Crystal, Space group, Case, Method, Result
orthorhombic SbSc2Se, "Pnma, orthorhombic", "tin at the antimony position (SnSb), 1 in every 8 substituted", HISS, average DOS within approximately ±0.4 eV of the Fermi level 0.349 states/eV per atom
BaNi3, P63/mmc, -, DFT-PBEsol, heat of formation 0.0 eV/atom